Relaxed structures from a DFT study of Lu on Hf's site next to Lu on Hf's site in HfO2 (P21/c)

They can include metastable forms and reference structures, such as a clean host or a free molecule. Learned potentials proposed many of the starting structures, and made any amorphous part.

A periodic cell (Hf46Lu2O96, charge -2), relaxed in HSE06:
144
Lattice="-4.2489 10.3633 -5.2169 4.2489 10.3633 5.2169 11.0918 -5.1816 -5.2374" pbc="T T T"
Lu 7.722 5.377 -8.937
O 6.098 6.56 -7.898
O 6.585 3.789 -7.698
O 6.664 9.04 -7.735
O 8.458 0.847 -7.011
O 3.341 6.033 -7.022
O 8.466 11.232 -7.038
O 8.5 6.068 -6.948
Hf 5.085 4.972 -6.761
Hf 5.086 10.137 -6.761
Hf 7.289 2.367 -6.317
Hf 7.306 7.549 -6.318
Hf 2.186 7.556 -6.306
O 9.003 -1.71 -6.033
O 9.013 3.445 -6.038
O 3.908 3.456 -6.031
O 3.924 8.621 -6.044
O -1.11 8.664 -5.993
O 9.023 8.658 -6.03
O 10.8 -3.859 -5.41
O 10.84 1.266 -5.35
O 5.728 1.254 -5.335
O 0.646 6.416 -5.337
O 5.738 6.431 -5.321
O 10.858 6.445 -5.34
O 0.627 11.618 -5.333
O 5.722 11.609 -5.349
O 10.773 11.565 -5.293
O 6.216 3.927 -5.106
O 1.173 9.108 -5.101
O 6.217 9.111 -5.12
O 8.032 1.731 -4.407
O 2.94 6.906 -4.416
O 8.027 6.938 -4.391
O 2.934 12.083 -4.424
O 8.009 12.098 -4.422
O -2.163 12.163 -4.449
Hf 9.776 -2.39 -4.15
Hf 9.758 2.806 -4.154
Hf 9.767 7.995 -4.154
Hf 4.657 13.158 -4.15
Hf 9.757 13.163 -4.161
Hf 4.651 2.812 -4.141
Hf -0.455 7.989 -4.128
Hf 4.657 7.986 -4.146
Hf -0.471 13.175 -4.144
Hf 6.873 0.213 -3.701
Hf 11.987 0.217 -3.713
Hf 1.759 5.395 -3.698
Hf 6.87 5.402 -3.707
Hf 11.973 5.401 -3.717
Hf 1.76 10.572 -3.693
Hf 6.87 10.577 -3.709
Hf 11.982 10.592 -3.717
Hf 6.868 15.759 -3.705
O 3.496 14.662 -3.456
O 8.592 -0.867 -3.431
O 3.489 4.327 -3.429
O 8.591 4.328 -3.44
O -1.547 9.477 -3.376
O 3.5 9.505 -3.428
O 8.592 9.506 -3.428
O 8.575 14.685 -3.432
O 5.317 1.349 -2.732
O 10.406 1.333 -2.743
O 0.204 6.509 -2.711
O 5.309 6.525 -2.73
O 10.398 6.514 -2.737
O 0.202 11.7 -2.719
O 5.307 11.694 -2.733
O 10.408 11.677 -2.721
O 5.301 16.884 -2.735
O 5.79 -1.334 -2.509
O 10.88 3.844 -2.519
O 0.678 3.86 -2.499
O 5.792 3.853 -2.505
O 0.736 9.025 -2.483
O 5.797 9.026 -2.513
O 10.889 9.016 -2.513
O 0.673 14.204 -2.497
O 5.794 14.199 -2.513
O 2.499 0.867 -1.814
O 7.606 0.851 -1.806
O 7.602 6.034 -1.801
O 2.514 6.061 -1.814
O 12.704 6.058 -1.83
O 2.513 11.231 -1.807
O 7.608 11.224 -1.809
O 2.521 16.329 -1.839
Hf 4.227 -0.216 -1.52
Hf -0.902 4.965 -1.52
Hf 4.232 4.976 -1.53
Hf 9.329 4.967 -1.539
Hf -0.903 10.144 -1.526
Hf 4.226 10.145 -1.534
Hf 9.336 10.15 -1.54
Hf -0.886 15.343 -1.52
Hf 4.213 15.323 -1.544
Hf 1.332 2.378 -1.083
Hf 6.438 2.375 -1.093
Hf 11.539 2.373 -1.108
Hf 1.329 7.557 -1.089
Hf 6.439 7.559 -1.095
Hf 11.549 7.56 -1.099
Hf 1.326 12.737 -1.088
Hf 6.442 12.74 -1.09
Lu 1.313 17.948 -1.093
O 8.168 3.438 -0.84
O 3.062 3.482 -0.834
O 13.209 3.473 -0.834
O 3.054 8.643 -0.81
O 8.165 8.633 -0.821
O 3.064 13.795 -0.817
O 4.878 6.445 -0.131
O 9.978 6.439 -0.128
O 4.88 11.61 -0.123
O 0.232 3.948 0.107
O 5.367 3.926 0.099
O 10.454 3.93 0.093
O 0.228 9.109 0.111
O 5.368 9.104 0.082
O 10.462 9.112 0.101
O 0.264 14.271 0.112
O 5.362 14.275 0.114
O 0.117 19.47 0.069
O 2.059 6.91 0.8
O 7.178 6.913 0.799
O 12.28 6.912 0.795
O 2.076 12.073 0.8
O 7.184 12.094 0.8
O 2.094 17.245 0.883
Hf 3.788 7.993 1.083
Hf 8.896 7.99 1.077
Hf 3.788 13.171 1.084
Hf 6.011 5.395 1.53
Hf 5.995 10.575 1.517
O 2.611 4.326 1.798
O 2.564 9.476 1.8
O 7.729 9.499 1.794
O 2.608 14.657 1.814
O 4.398 6.485 2.442
O 4.442 11.715 2.477
O 4.874 9.095 2.637
Hf 3.341 10.15 3.691

A periodic cell (Hf46Lu2O96, charge -1, net moment 1 μB), relaxed in HSE06:
144
Lattice="-4.2489 10.3633 -5.2169 4.2489 10.3633 5.2169 11.0918 -5.1816 -5.2374" pbc="T T T"
Lu 7.653 5.314 -8.905
O 6.085 6.559 -7.874
O 6.575 3.784 -7.699
O 6.664 9.036 -7.724
O 8.488 11.236 -7.056
O 8.459 0.868 -7.042
O 3.334 6.025 -7.018
O 8.49 6.073 -6.964
Hf 5.088 10.135 -6.762
Hf 5.069 4.971 -6.741
Hf 7.286 2.367 -6.313
Hf 7.289 7.546 -6.308
Hf 2.192 7.556 -6.311
O 9.015 3.457 -6.058
O 9.008 -1.72 -6.05
O 3.905 3.451 -6.021
O -1.185 8.601 -6.045
O 3.916 8.631 -6.039
O 9.007 8.659 -6.018
O 10.845 1.279 -5.36
O 5.732 11.613 -5.353
O 10.835 11.585 -5.351
O 10.779 -3.928 -5.335
O 5.729 1.255 -5.338
O 0.633 6.429 -5.337
O 5.726 6.427 -5.308
O 10.854 6.442 -5.344
O 0.624 11.632 -5.324
O 6.215 3.925 -5.105
O 1.115 9.111 -5.115
O 6.209 9.107 -5.112
O 8.042 1.725 -4.423
O 2.931 6.919 -4.419
O 8.025 6.926 -4.392
O 2.932 12.09 -4.421
O 8.03 12.073 -4.44
O -2.078 12.13 -4.327
Hf 9.769 -2.401 -4.151
Hf 9.762 2.811 -4.164
Hf 9.738 13.153 -4.16
Hf 4.646 2.809 -4.132
Hf -0.458 7.996 -4.137
Hf 4.651 7.988 -4.139
Hf 9.758 7.984 -4.149
Hf -0.308 13.247 -4.134
Hf 4.657 13.163 -4.149
Hf 6.878 0.209 -3.705
Hf 11.97 0.215 -3.721
Hf 1.747 5.402 -3.705
Hf 6.868 5.398 -3.701
Hf 11.985 5.393 -3.714
Hf 1.764 10.57 -3.688
Hf 6.865 10.571 -3.707
Hf 11.972 10.575 -3.722
Hf 6.868 15.756 -3.711
O 8.592 -0.869 -3.429
O 3.476 4.323 -3.421
O 8.592 4.323 -3.44
O -1.534 9.533 -3.432
O 3.492 9.505 -3.423
O 8.586 9.498 -3.426
O 3.505 14.689 -3.43
O 8.583 14.682 -3.433
O 10.417 1.332 -2.751
O 5.313 1.334 -2.725
O 0.183 6.542 -2.724
O 5.317 6.537 -2.724
O 10.41 6.508 -2.74
O 0.232 11.729 -2.71
O 5.308 11.696 -2.74
O 10.401 11.671 -2.744
O 5.301 16.88 -2.734
O 0.62 3.924 -2.575
O 5.804 -1.342 -2.515
O 5.788 3.848 -2.506
O 10.89 3.84 -2.524
O 0.724 9.04 -2.489
O 5.793 9.034 -2.5
O 10.89 9.017 -2.521
O 0.7 14.241 -2.499
O 5.795 14.2 -2.514
O 2.507 0.784 -1.78
O 7.617 0.859 -1.814
O 7.604 6.032 -1.795
O 12.714 6.046 -1.827
O 2.502 6.063 -1.823
O 2.52 11.235 -1.805
O 7.611 11.228 -1.813
O 2.511 16.405 -1.798
Hf 4.217 -0.224 -1.534
Hf -0.916 4.974 -1.531
Hf 4.233 4.99 -1.534
Hf 9.334 4.965 -1.543
Hf 9.333 10.148 -1.543
Hf -0.904 10.162 -1.534
Hf 4.228 10.15 -1.524
Hf -0.903 15.315 -1.518
Hf 4.235 15.326 -1.533
Lu 1.315 2.44 -1.136
Hf 6.455 2.372 -1.105
Hf 11.547 2.373 -1.115
Hf 1.327 7.563 -1.094
Hf 6.446 7.566 -1.094
Hf 11.554 7.555 -1.107
Hf 1.334 12.734 -1.077
Hf 6.44 12.737 -1.093
Hf 1.314 17.921 -1.084
O 8.18 3.436 -0.837
O 3.165 3.508 -0.763
O 13.227 3.476 -0.822
O 3.053 8.644 -0.803
O 8.171 8.632 -0.827
O 3.051 13.823 -0.816
O 4.883 6.448 -0.11
O 9.979 6.434 -0.132
O 4.883 11.622 -0.136
O 10.465 3.924 0.093
O 0.192 3.973 0.132
O 5.468 3.959 0.116
O 0.236 9.11 0.108
O 5.361 9.109 0.108
O 10.473 9.113 0.09
O 0.239 14.276 0.103
O 5.364 14.286 0.085
O 0.188 19.379 0.05
O 2.083 6.875 0.792
O 7.193 6.93 0.802
O 12.265 6.918 0.797
O 2.07 12.077 0.795
O 7.172 12.095 0.819
O 2.052 17.281 0.815
Hf 3.786 7.99 1.085
Hf 8.923 7.993 1.071
Hf 3.788 13.173 1.075
Hf 6.048 5.434 1.529
Hf 6.01 10.572 1.535
O 2.586 4.231 1.812
O 2.595 9.474 1.808
O 7.753 9.497 1.777
O 2.571 14.662 1.796
O 4.406 11.667 2.431
O 4.44 6.512 2.495
O 4.924 9.02 2.703
Hf 3.362 10.16 3.702

A periodic cell (Hf46Lu2O96, charge +1, net moment 1 μB), relaxed in HSE06:
144
Lattice="-4.2489 10.3633 -5.2169 4.2489 10.3633 5.2169 11.0918 -5.1816 -5.2374" pbc="T T T"
Lu 7.608 5.32 -8.978
O 6.109 6.543 -7.917
O 6.595 3.787 -7.723
O 6.665 9.022 -7.741
O 8.559 6 -7.101
O 8.465 11.215 -7.066
O 8.478 0.858 -7.045
O 3.353 6.036 -7.037
Hf 5.066 4.959 -6.751
Hf 5.098 10.132 -6.761
Hf 7.306 2.372 -6.337
Hf 7.31 7.504 -6.345
Hf 2.21 7.572 -6.332
O 9.063 3.463 -6.15
O 9.019 -1.723 -6.043
O 3.894 3.458 -6.016
O 3.927 8.636 -6.044
O 9.014 8.61 -6.035
O -1.464 8.953 -5.848
O 10.858 -3.893 -5.404
O 0.674 6.404 -5.363
O 10.764 11.564 -5.373
O 5.746 1.253 -5.346
O 10.843 1.253 -5.339
O 5.742 6.421 -5.334
O 10.885 6.455 -5.301
O 5.706 11.603 -5.345
O 0.647 11.693 -5.334
O 1.132 9.142 -5.203
O 6.222 3.913 -5.123
O 6.232 9.08 -5.131
O -1.5 9.732 -4.638
O 8.073 6.852 -4.473
O 8.01 12.051 -4.452
O 8.053 1.74 -4.448
O 2.938 6.906 -4.434
O -2.114 12.129 -4.417
O 2.927 12.087 -4.417
Hf 9.764 -2.387 -4.156
Hf 4.66 2.794 -4.157
Hf 9.766 2.802 -4.157
Lu -0.394 7.841 -4.124
Hf 4.654 7.982 -4.148
Hf 9.746 7.992 -4.131
Hf 9.697 13.134 -4.148
Hf -0.33 13.242 -4.14
Hf 4.65 13.171 -4.135
Hf 6.898 0.212 -3.725
Hf 11.969 0.204 -3.721
Hf 1.803 5.38 -3.703
Hf 6.872 5.387 -3.715
Hf 12.002 5.404 -3.678
Hf 1.74 10.57 -3.715
Hf 6.845 10.561 -3.712
Hf 11.972 10.562 -3.711
Hf 6.867 15.761 -3.715
O 8.607 -0.864 -3.444
O 3.489 4.284 -3.408
O 8.596 4.308 -3.447
O 3.439 9.473 -3.417
O 8.558 9.461 -3.412
O 3.471 14.686 -3.404
O 8.574 14.668 -3.43
O 10.41 1.335 -2.752
O 5.311 1.322 -2.731
O 5.318 6.516 -2.737
O 10.416 6.519 -2.73
O 0.171 11.713 -2.718
O 5.289 11.692 -2.733
O 10.405 11.667 -2.747
O 5.309 16.893 -2.74
O 0.268 6.431 -2.65
O 5.8 -1.313 -2.536
O 0.68 3.828 -2.52
O 5.802 3.838 -2.513
O 10.885 3.847 -2.513
O 5.762 9.031 -2.512
O 10.884 9.023 -2.511
O 0.522 9.086 -2.489
O 0.699 14.235 -2.502
O 5.78 14.207 -2.508
O 7.626 0.872 -1.833
O 2.546 0.957 -1.824
O 2.562 6.088 -1.828
O 7.631 6.076 -1.84
O 12.725 6.058 -1.819
O 2.479 11.233 -1.818
O 7.618 11.248 -1.849
O 2.549 16.541 -1.808
Hf 4.286 -0.124 -1.529
Hf -0.9 4.963 -1.526
Hf 4.244 4.98 -1.534
Hf 9.339 4.979 -1.543
Hf 4.203 10.151 -1.533
Hf 9.326 10.157 -1.542
Hf -0.938 15.283 -1.531
Hf 4.241 15.338 -1.539
Hf -0.822 10.24 -1.381
Hf 1.32 2.414 -1.151
Hf 6.488 2.39 -1.109
Hf 11.522 2.365 -1.115
Hf 1.322 7.538 -1.085
Hf 6.446 7.566 -1.102
Hf 11.546 7.565 -1.096
Hf 6.436 12.724 -1.098
Hf 1.359 12.764 -1.078
Hf 1.163 17.865 -1.074
O 3.061 3.502 -0.785
O 8.168 3.475 -0.81
O 13.196 3.463 -0.834
O 3.01 8.664 -0.8
O 8.128 8.697 -0.77
O 3.044 13.855 -0.808
O 9.982 6.443 -0.127
O 4.885 6.463 -0.115
O 4.869 11.62 -0.126
O 0.108 19.375 0.042
O 0.26 3.912 0.1
O 10.457 3.921 0.101
O 5.408 3.979 0.103
O 0.246 9.115 0.148
O 5.342 9.113 0.102
O 10.468 9.109 0.091
O 0.231 14.269 0.111
O 5.366 14.273 0.104
O 2.077 6.868 0.776
O 7.208 6.9 0.765
O 12.293 6.902 0.787
O 7.211 12.022 0.772
O 2.089 12.084 0.797
O 1.933 17.308 0.798
Hf 3.779 7.988 1.065
Hf 8.908 8.003 1.081
Hf 3.801 13.168 1.074
Hf 6.041 5.452 1.528
Hf 6.008 10.562 1.528
O 2.578 4.223 1.804
O 2.6 9.479 1.811
O 2.625 14.688 1.793
O 7.672 9.403 1.941
O 4.411 6.493 2.492
O 4.457 11.679 2.472
O 4.902 9.008 2.708
Hf 3.332 10.13 3.691

A periodic cell (Hf46Lu2O96), relaxed in HSE06:
144
Lattice="-4.2489 10.3633 -5.2169 4.2489 10.3633 5.2169 11.0918 -5.1816 -5.2374" pbc="T T T"
Lu 7.697 5.382 -9.029
O 6.129 6.54 -7.924
O 6.619 3.796 -7.737
O 6.666 9.029 -7.737
O 8.555 5.978 -7.075
O 8.473 0.854 -7.032
O 3.361 6.038 -7.032
O 8.444 11.218 -7.034
Hf 5.089 4.964 -6.767
Hf 5.096 10.139 -6.757
Hf 7.315 7.503 -6.354
Hf 7.308 2.378 -6.336
Hf 2.208 7.574 -6.322
O 9.067 3.453 -6.142
O 9.027 8.598 -6.054
O 9.009 -1.722 -6.039
O 3.909 3.457 -6.027
O 3.934 8.631 -6.042
O -1.378 8.778 -5.962
O 10.812 -3.894 -5.404
O 0.678 6.391 -5.356
O 10.756 11.572 -5.363
O 5.742 1.255 -5.338
O 10.837 1.274 -5.336
O 5.746 6.425 -5.337
O 10.884 6.464 -5.29
O 5.71 11.609 -5.337
O 0.648 11.682 -5.322
O 1.166 9.131 -5.181
O 6.229 3.919 -5.127
O 6.236 9.089 -5.128
O -1.42 9.694 -4.836
O 8.068 6.869 -4.464
O 8.042 1.746 -4.434
O 2.937 6.908 -4.42
O 2.933 12.083 -4.41
O 8.01 12.078 -4.425
O -2.192 12.222 -4.412
Hf 9.771 -2.383 -4.151
Hf 4.663 2.798 -4.154
Hf 9.761 2.801 -4.152
Lu -0.391 7.831 -4.131
Hf 4.654 7.987 -4.146
Hf 9.748 7.998 -4.128
Hf -0.472 13.195 -4.144
Hf 4.646 13.173 -4.133
Hf 9.722 13.156 -4.145
Hf 6.884 0.214 -3.703
Hf 11.97 0.22 -3.714
Hf 1.802 5.37 -3.687
Hf 6.872 5.393 -3.715
Hf 12 5.413 -3.669
Hf 1.731 10.576 -3.712
Hf 6.85 10.57 -3.71
Hf 11.973 10.566 -3.699
Hf 6.867 15.767 -3.704
O 8.6 -0.859 -3.435
O 3.504 4.302 -3.417
O 8.599 4.321 -3.449
O 3.444 9.481 -3.415
O 8.567 9.48 -3.421
O 3.464 14.681 -3.403
O 8.578 14.677 -3.433
O 5.298 1.328 -2.714
O 10.4 1.344 -2.741
O 5.319 6.522 -2.734
O 10.408 6.527 -2.723
O 0.151 11.692 -2.708
O 5.291 11.698 -2.728
O 10.4 11.673 -2.736
O 5.302 16.892 -2.731
O 0.268 6.43 -2.642
O 5.789 -1.317 -2.519
O 0.681 3.824 -2.501
O 5.81 3.843 -2.514
O 10.883 3.852 -2.503
O 5.766 9.034 -2.51
O 10.88 9.026 -2.5
O 0.508 9.081 -2.487
O 0.677 14.218 -2.488
O 5.778 14.211 -2.502
O 2.523 0.92 -1.836
O 7.619 0.874 -1.818
O 2.558 6.083 -1.809
O 7.623 6.07 -1.832
O 12.712 6.052 -1.805
O 2.473 11.235 -1.812
O 7.608 11.235 -1.83
O 2.524 16.498 -1.795
Hf 4.25 -0.131 -1.492
Hf -0.892 4.959 -1.516
Hf 4.252 4.979 -1.526
Hf 9.334 4.979 -1.536
Hf 4.204 10.156 -1.534
Hf 9.326 10.159 -1.532
Hf -0.941 15.296 -1.532
Hf 4.231 15.333 -1.533
Hf -0.82 10.241 -1.365
Hf 1.344 2.392 -1.078
Hf 6.463 2.394 -1.089
Hf 11.525 2.377 -1.099
Hf 1.317 7.545 -1.083
Hf 6.442 7.566 -1.093
Hf 11.542 7.568 -1.083
Hf 6.44 12.733 -1.092
Hf 1.351 12.773 -1.077
Hf 1.158 17.855 -1.083
O 3.069 3.494 -0.825
O 8.162 3.475 -0.807
O 13.208 3.465 -0.829
O 3.011 8.669 -0.805
O 8.137 8.674 -0.786
O 3.048 13.844 -0.801
O 9.978 6.441 -0.119
O 4.875 6.463 -0.111
O 4.87 11.623 -0.123
O 0.137 19.392 0.031
O 10.454 3.927 0.109
O 0.227 3.951 0.104
O 5.379 3.963 0.105
O 5.34 9.114 0.096
O 10.459 9.112 0.104
O 0.231 14.276 0.125
O 5.367 14.269 0.114
O 0.245 9.126 0.158
O 2.054 6.912 0.791
O 7.19 6.894 0.782
O 12.283 6.916 0.803
O 7.204 12.05 0.778
O 2.083 12.093 0.812
O 1.918 17.32 0.819
Hf 3.778 7.995 1.066
Hf 8.896 8.002 1.09
Hf 3.806 13.165 1.096
Hf 6.01 5.415 1.525
Hf 6.01 10.572 1.527
O 2.62 4.359 1.788
O 2.6 9.491 1.809
O 2.626 14.693 1.797
O 7.693 9.441 1.888
O 4.408 6.499 2.495
O 4.445 11.672 2.479
O 4.902 9.003 2.699
Hf 3.339 10.139 3.689

A periodic cell (Hf46Lu2O96, charge -1, net moment 1 μB), relaxed in HSE06:
144
Lattice="-4.2489 10.3633 -5.2169 4.2489 10.3633 5.2169 11.0918 -5.1816 -5.2374" pbc="T T T"
Lu 7.611 5.434 -8.944
O 6.066 6.588 -7.897
O 6.589 3.798 -7.723
O 6.662 9.055 -7.743
O 8.476 0.861 -7.052
O 8.468 11.24 -7.057
O 3.343 6.026 -7.038
O 8.491 6.084 -6.959
Hf 5.075 4.97 -6.761
Hf 5.085 10.147 -6.768
Hf 7.291 2.366 -6.35
Hf 2.204 7.562 -6.334
Hf 7.294 7.559 -6.316
O 9.002 -1.706 -6.052
O 9.036 3.452 -6.132
O 3.937 8.62 -6.06
O -1.244 8.694 -6.075
O 3.905 3.457 -6.043
O 9.014 8.664 -6.032
O 10.789 -3.866 -5.414
O 5.735 1.256 -5.359
O 10.843 1.273 -5.351
O 0.699 6.367 -5.382
O 5.722 11.618 -5.357
O 10.792 11.603 -5.371
O 5.733 6.427 -5.322
O 10.865 6.465 -5.334
O 0.616 11.629 -5.348
O 1.179 9.143 -5.183
O 6.221 3.922 -5.126
O 6.213 9.116 -5.122
O -2.139 12.096 -4.465
O 8.04 1.742 -4.447
O 2.935 6.916 -4.424
O 8.024 6.94 -4.396
O 2.927 12.084 -4.434
O 8.02 12.093 -4.437
Hf 9.754 -2.361 -4.164
Hf 4.66 2.802 -4.158
Hf 9.767 2.8 -4.168
Lu -0.386 7.885 -4.171
Hf 9.755 8.002 -4.152
Hf -0.468 13.173 -4.161
Hf 4.645 13.165 -4.16
Hf 9.751 13.16 -4.176
Hf 4.654 7.985 -4.149
Hf 6.871 0.22 -3.724
Hf 11.983 0.221 -3.725
Hf 1.788 5.374 -3.704
Hf 6.869 5.398 -3.718
Hf 11.987 5.407 -3.708
Hf 1.75 10.562 -3.715
Hf 6.862 10.581 -3.717
Hf 11.977 10.577 -3.733
Hf 6.871 15.761 -3.723
O 8.603 4.33 -3.473
O 8.591 14.693 -3.454
O 8.593 -0.847 -3.447
O 3.501 4.309 -3.43
O -1.653 9.491 -3.358
O 3.485 9.502 -3.437
O 8.587 9.512 -3.439
O 3.477 14.674 -3.442
O 10.405 1.347 -2.754
O 10.408 11.675 -2.753
O 5.301 16.882 -2.758
O 5.313 1.338 -2.748
O 0.258 6.434 -2.671
O 5.312 6.523 -2.731
O 10.407 6.516 -2.747
O 0.17 11.685 -2.732
O 5.302 11.7 -2.745
O 5.795 -1.34 -2.546
O 0.683 3.821 -2.513
O 5.8 3.845 -2.518
O 10.887 3.847 -2.526
O 5.786 9.03 -2.516
O 10.885 9.018 -2.526
O 0.706 9.068 -2.464
O 0.676 14.208 -2.508
O 5.786 14.205 -2.524
O 2.517 0.89 -1.851
O 7.61 0.863 -1.83
O 7.604 6.031 -1.815
O 2.554 6.075 -1.824
O 12.714 6.055 -1.833
O 7.606 11.226 -1.824
O 2.508 11.25 -1.826
O 2.511 16.415 -1.814
Hf 9.329 4.968 -1.554
Hf 9.329 10.149 -1.553
Hf 4.231 15.321 -1.551
Hf 4.225 -0.226 -1.547
Hf -0.884 4.967 -1.536
Hf 4.241 4.971 -1.534
Hf -0.868 10.203 -1.467
Hf 4.217 10.151 -1.545
Hf -0.903 15.33 -1.536
Hf 1.338 2.363 -1.096
Hf 6.437 2.37 -1.105
Hf 11.539 2.379 -1.116
Hf 1.333 7.555 -1.107
Hf 6.44 7.557 -1.105
Hf 11.548 7.563 -1.112
Hf 6.438 12.738 -1.104
Hf 1.342 12.753 -1.097
Hf 1.315 17.936 -1.09
O 8.163 3.447 -0.843
O 3.049 3.486 -0.827
O 13.219 3.478 -0.839
O 8.164 8.628 -0.843
O 3.049 8.653 -0.814
O 3.054 13.824 -0.818
O 4.877 6.442 -0.119
O 9.981 6.436 -0.146
O 4.875 11.611 -0.134
O 0.172 19.432 0.032
O 0.237 3.944 0.098
O 5.367 3.933 0.094
O 10.453 3.929 0.086
O 0.224 9.125 0.12
O 5.361 9.103 0.085
O 10.464 9.115 0.077
O 0.247 14.286 0.099
O 5.365 14.256 0.102
O 2.068 6.91 0.786
O 7.182 6.907 0.787
O 12.272 6.925 0.786
O 2.078 12.083 0.792
O 7.189 12.083 0.775
O 1.972 17.278 0.787
Hf 3.791 7.992 1.069
Hf 8.905 7.987 1.056
Hf 3.799 13.165 1.08
Hf 6.009 5.403 1.516
Hf 6.012 10.576 1.5
O 2.613 4.323 1.788
O 2.598 9.488 1.795
O 7.741 9.503 1.762
O 2.623 14.68 1.788
O 4.442 6.52 2.484
O 4.442 11.682 2.468
O 4.916 9.035 2.678
Hf 3.35 10.145 3.677

A periodic cell (Hf46Lu2O96, charge -2), relaxed in HSE06:
144
Lattice="-4.2489 10.3633 -5.2169 4.2489 10.3633 5.2169 11.0918 -5.1816 -5.2374" pbc="T T T"
Lu 7.727 5.384 -8.937
O 6.096 6.564 -7.876
O 6.585 3.787 -7.706
O 6.669 9.043 -7.724
O 8.466 0.873 -7.047
O 3.341 6.028 -7.018
O 8.474 11.242 -7.031
O 8.483 6.039 -6.921
Hf 5.091 4.975 -6.756
Hf 5.088 10.14 -6.763
Hf 7.292 2.371 -6.321
Hf 7.299 7.543 -6.317
Hf 2.193 7.553 -6.308
O 8.998 -1.711 -6.046
O 9.017 3.444 -6.037
O 3.914 3.454 -6.033
O -1.186 8.609 -6.038
O 3.917 8.63 -6.038
O 9.021 8.647 -6.04
O 10.847 1.291 -5.362
O 10.841 11.6 -5.352
O 10.726 -3.928 -5.349
O 5.733 1.256 -5.345
O 0.64 6.416 -5.339
O 5.73 6.429 -5.31
O 10.855 6.449 -5.34
O 0.642 11.609 -5.333
O 5.737 11.617 -5.349
O 6.221 3.928 -5.11
O 1.117 9.097 -5.11
O 6.213 9.112 -5.116
O 8.04 1.722 -4.419
O 2.932 6.919 -4.413
O 8.021 6.943 -4.384
O 2.944 12.084 -4.421
O 8.034 12.093 -4.425
O -2.135 12.161 -4.343
Hf 9.779 -2.397 -4.151
Hf 9.763 2.808 -4.16
Hf 9.763 7.987 -4.153
Hf 9.762 13.173 -4.16
Hf 4.652 2.813 -4.141
Hf -0.451 7.987 -4.132
Hf 4.654 7.99 -4.141
Hf -0.475 13.174 -4.146
Hf 4.655 13.165 -4.15
Hf 6.877 0.21 -3.7
Hf 11.98 0.224 -3.717
Hf 1.752 5.389 -3.697
Hf 6.871 5.403 -3.704
Hf 11.985 5.401 -3.715
Hf 1.757 10.575 -3.694
Hf 6.873 10.578 -3.713
Hf 11.978 10.577 -3.723
Hf 6.872 15.761 -3.708
O 8.59 -0.869 -3.424
O 3.489 4.329 -3.432
O 8.595 4.328 -3.441
O -1.546 9.46 -3.379
O 3.496 9.508 -3.427
O 8.596 9.51 -3.438
O 3.494 14.679 -3.429
O 8.586 14.69 -3.437
O 5.312 1.337 -2.732
O 10.412 1.338 -2.744
O 0.189 6.534 -2.723
O 5.318 6.538 -2.724
O 10.405 6.513 -2.741
O 0.219 11.697 -2.707
O 5.315 11.7 -2.742
O 10.406 11.671 -2.748
O 5.3 16.878 -2.734
O 0.626 3.915 -2.566
O 5.801 -1.345 -2.512
O 10.891 3.844 -2.52
O 5.796 3.85 -2.514
O 0.745 9.032 -2.487
O 5.798 9.035 -2.506
O 10.89 9.018 -2.518
O 0.678 14.219 -2.491
O 5.792 14.204 -2.514
O 2.519 0.781 -1.836
O 7.613 0.86 -1.81
O 7.603 6.03 -1.798
O 12.705 6.046 -1.827
O 2.505 6.055 -1.812
O 2.525 11.245 -1.812
O 7.612 11.222 -1.812
O 2.506 16.398 -1.807
Hf 4.214 -0.222 -1.54
Hf -0.904 4.969 -1.527
Hf 4.243 4.976 -1.525
Hf 9.332 4.965 -1.543
Hf -0.902 10.147 -1.526
Hf 9.336 10.148 -1.544
Hf 4.23 10.153 -1.532
Hf -0.899 15.328 -1.528
Hf 4.225 15.324 -1.534
Lu 1.327 2.402 -1.083
Hf 6.435 2.378 -1.089
Hf 11.55 2.381 -1.106
Hf 1.334 7.563 -1.094
Hf 6.442 7.561 -1.091
Hf 11.554 7.558 -1.103
Hf 1.325 12.737 -1.09
Hf 6.445 12.741 -1.097
Hf 1.318 17.923 -1.09
O 8.178 3.439 -0.834
O 3.161 3.491 -0.806
O 13.233 3.481 -0.821
O 3.06 8.647 -0.808
O 8.171 8.623 -0.837
O 3.05 13.823 -0.812
O 4.873 6.446 -0.109
O 9.979 6.432 -0.133
O 4.887 11.623 -0.142
O 0.207 19.396 0.044
O 5.439 3.942 0.107
O 10.464 3.929 0.096
O 0.174 3.996 0.132
O 0.235 9.118 0.109
O 5.365 9.105 0.098
O 10.464 9.113 0.093
O 0.241 14.283 0.109
O 5.367 14.279 0.088
O 2.065 6.918 0.803
O 7.186 6.905 0.796
O 12.259 6.93 0.803
O 2.069 12.079 0.795
O 7.184 12.095 0.799
O 2.067 17.258 0.798
Hf 3.789 7.996 1.084
Hf 8.912 7.981 1.068
Hf 3.792 13.169 1.083
Hf 6.013 5.394 1.521
Hf 6.016 10.578 1.525
O 2.631 4.365 1.794
O 2.596 9.483 1.802
O 7.753 9.483 1.762
O 2.573 14.654 1.803
O 4.404 11.658 2.427
O 4.445 6.522 2.497
O 4.926 9.021 2.694
Hf 3.364 10.164 3.697
